Compound & System & Theory & Average Sc-surface bond length for an adsorbed Sc atom [Å] & Average distance from the top-layer Sc atom to its bonded host neighbors [Å] \\
\hline
InN(10$\bar{1}$0) clean surface & reaction Sc (adatom) + In (top layer) → Sc (top layer) + In (adatom) (incorporation of an adatom), 1.61 nm² cell & r²SCAN+rVV10 & 1.98 & 2.03 \\